r2SCAN+U gives Ni2GaO2(BO3) [Pbam] a V_zz(Ga) of 5.70 ×10²¹ V/m², a (V_xx − V_yy)/V_zz at the Ga site of 0.81, a Ga quadrupolar coupling constant C_Q (absolute value) of 23.6 MHz, a position of the highest-frequency peak in the gallium NQR spectrum of 13.0 MHz, a V_zz(B) of 2.69 ×10²¹ V/m² and a (V_xx − V_yy)/V_zz at the B site of 0.08. r2SCAN gives ullmannite-type IrSbSe [P213] an electron DOS mass m_de of 5.5 m_e, a CB effective density of states at 300 K of 3.2e+20 cm⁻³, an E_CB2 − E_CB1 of 0.00 eV, a hole eff. mass of 0.46 m_e, a hole DOS effective mass of 2.5 m_e and a 300 K effective density of valence-band states N_V of 9.6e+19 cm⁻³. r2SCAN+rVV10 gives tetragonal CsAgCl₂ a m* of holes parallel to the (001) plane of 1.1 m_e. HSE06 predicts that RbBaCu₂F₈ [I4̄, tetragonal] has a calculated minimum direct band gap of 1.23 eV. r2SCAN shifted to the HSE06 gap gives ZnAlON [Pca21] a calculated offset of the absorption onset above the band gap of 0.04 eV, a direct absorption onset at α = 10 μm⁻¹ of 3.98 eV, a direct absorption coefficient at 589 nm of 0.00 per μm and a limiting efficiency of a 0.5-micrometre-thick solar cell based on the direct absorption spectrum of 7.5 %. r2SCAN gives Au₄ZnAl [C2/c, monoclinic] an interband ε_2 averaged over 800–2500 nm of 52. r2SCAN predicts that Ca₂Ni₃Ir [R3̄m, rhombohedral] has an absolute local spin moment on Ni including SOC of 0.19 μB and a net spin moment with SOC of 0.51 μB per formula unit. r2SCAN predicts that GeTaS₂ [P6₃/mmc, hexagonal] has an atomic volume of 19.5 Å3/atom.